First-principles data

regular Si-Si bond + O, near the SiO2/Si0.25Ge0.75(001) interface (Si0.25Ge0.75 relaxed), located in Si0.25Ge0.75, interface 2 at a distance of 0.7 Å by hybrid DFT (HSE06) (remark: one site in one model; shallow levels aren't counted) → stable charge across the gap of Si0.25Ge0.75 0.00 e